Calculated properties

reaction Rh(C2H4)2(Cp)* + O* → Rh(C2H4)2* + cyclo[CH(O)CHCHCHCH]* on Rh(100)
functional: harmonic transition-state theory on rev-vdW-DF2
remark: this method missed its lab check on barriers; an adsorbate's ring lies on the surface, and has nearly left its metal; the saddle is only one stage's, and another may be higher; DFT didn't follow the whole path
log10 of the forward rate constant in s⁻¹ (200 °C, per site at unit coverages): -1.6
log10 of the forward rate constant in s⁻¹ (300 °C, per site at unit coverages): 0.7
log10 of the forward rate constant in s⁻¹ (400 °C, per site at unit coverages): 2.3

a-Ga-Zn-O (cation ratio Ga:Zn = 1:1), O atom (bonded to 1 Ga and 2 Zn; 3.98 Å from the defect) at an O vacancy (charge 0; the missing O was bonded to 2 Ga and 1 Zn; nearest metals Ga at 1.5 Å, Ga at 1.7 Å, Ga at 3.5 Å, Ga at 3.6 Å and Zn at 3.6 Å)
functional: LAK on r2SCAN geometries
remark: such values missed their lab check; a learned potential made the glass; includes a lasting rearrangement of the glass
quadrupole coupling C_Q of ¹⁷O: 4.85 MHz

aqueous cleavage of the Si-As bond of SiH2(OH)-AsH2 (a cluster model of arsenic-doped silicon) by acid hydrolysis with H3O⁺, 3 extra explicit H2O, [etchant] = 1 M, associative pathway
functional: ωB97M-V/SMD//B3LYP-D4
remark: this method missed its lab check; no saddle was found, so a constrained structure stands in for it; in ωB97M-V/SMD it lies below a neighboring minimum, so is no barrier from that side; probably too high, as the hydronium must stay beside the bond
Gibbs energy of the second transition state relative to the separated reactants (Si-O forms, 25 °C): 62.7 kJ/mol

substitutional tungsten (W_Ga) with additional hydrogen near the a-Al₂O₃/a-InGa₃Zn₂O₈ heterointerface, 0.6 Å into the a-InGa₃Zn₂O₈ from interface 1
functional: HSE06 hybrid DFT
remark: one site in one model; includes a wider rearrangement of the stack; an unsure charge correction; the passivant doesn't stay bonded at the defect; its depth differs with its charge; not checked against measurements
binding energy (positive if bound) relative to interstitial H 5.5 Å into the amorphous InGa3Zn2O8 (Fermi level at the VBM of amorphous InGa3Zn2O8): -0.09 eV
binding energy (positive if bound) relative to interstitial H 5.5 Å into the amorphous InGa3Zn2O8 (Fermi level at mid-gap of amorphous InGa3Zn2O8): -0.09 eV
binding energy (positive if bound) relative to interstitial H 5.5 Å into the amorphous InGa3Zn2O8 (Fermi level at the CBM of amorphous InGa3Zn2O8): -0.09 eV